crystal & symmetry & case & method & remark & result & observed \\
\hline
Au6SnGe & Pmm2 & Sb substituting for Sn, 1 in 4 & GGA-PBEsol & - & energy of substitution 0.48 eV & - \\
In4NPAs2 & Cm & - & GGA-PBE & without LO-TO splitting & ω_max(Γ) 464 cm-1 & - \\
Ce2NAs & R-3m & - & GGA-PBEsol & - & min. optical phonon freq. at Γ (imag. as negative) 106.1 cm-1 & - \\
greenockite (cadmium(II) sulfide) & - & - & r²SCAN & doubtful: it includes the strain energy of another functional's geometry & ΔEf -0.79 eV per atom & formation enthalpy -161.9 kJ/mol (single crystal, 298 K) \\
Pb3SeTe2 & Immm & (001) surface, 13.4 Å film & GGA-PBE & - & E_vac − E_CBM 4.07 eV & - \\
ordered ZrS1.5Se0.5 & P-3m1 & - & PBE+D3(BJ) & - & length of lattice vector a 3.661 Å; lattice parameter c 23.20 Å & - \\
ordered Sn0.75Si0.25C & P-43m & - & PBE0 & - & calculated largest gap near EF 3.144 eV; calculated highest occupied to lowest unoccupied eigenvalue gap 3.144 eV & - \\
Ti2PtNiSi2 (titanium platinum nickel silicide) & Pmn2_1 & Pd incorporated on the Pt sublattice, 1/4 substitution & r²SCAN & - & energy of substitution 0.68 eV & - \\
Ge5Si7 & P3m1 & Ga incorporated on the Si sublattice (site 6 of 7), 1/21 substitution & GGA-PBE & - & length of lattice vector a 3.950 Å; lattice parameter c 19.32 Å; average of the 4 shortest interatomic distances from the doping site 2.435 Å; volumetric strain based on volume per atom 0.414 % & - \\
L12 Au3Li & - & (111) surface plane, thickness t = 4.6 Å & r2SCAN+D3(BJ) & doubtful & DOS near EF (about ±0.2 eV) 0.249 states/eV per atom & - \\
Fe3NiB2 (iron nickel boride) & Fmm2 & (110) surface plane, thickness t = 7.0 Å & GGA-PBE & - & DOS near EF (about ±0.2 eV) 0.640 states/eV per atom; spin polarization near the Fermi level -28.18 %; largest on-site spin moment 2.678 μ_B & - \\
Si5GeC6 & P31m & - & HSE06@PBE & - & calculated energy gap 1.31 eV & - \\